Computed values

AgAlSiS4 (I-4) / DFT-r2SCAN / magnetic moment 0.00 μB per atom
Tl3Cu3Nb2S8 (C2) / DD-r2SCANH with spin-orbit coupling / calculated energy band gap 2.52 eV
Rb2ZnCo2Se4 (P42/nnm) / DFT-r2SCAN / cell volume per atom 25.9 Å3/atom
tetragonal Ag₂CdHfTe₄ (P4̄2m) / r2SCAN+rVV10 / mass per unit volume 6.28 g cm⁻³ / cohesive energy per atom 3.52 eV/atom
BaSc2S4 (P21/m) / r2SCAN+rVV10 / magnetic moment 0.00 μB per atom
cubic Ba₂SrTeO₆ (Fm3̄m) / DFT-HSE06 / calculated energy band gap 5.42 eV
CaOs4Al8 (I4/mmm) / DFT-r2SCAN / magnetic moment 0.00 μB per atom
Cs2NaSbBr6 (Fm-3m) / DFT-HSE06 / calculated energy band gap 3.17 eV